Compound, Symmetry, Case, Functional, Result
Ta7Mo, "P4/mmm, No. 123", "Re incorporated on the Mo sublattice (Re_Mo), 1 in 4", DFT (r2SCAN), substitution energy -0.7 eV
ZnTeMoO6, P21212, "W substituting for Mo, 1 in 4", HSE06+D3(BJ), calculated widest gap near the Fermi level 4.159 eV; calculated gap between filled and empty levels 4.159 eV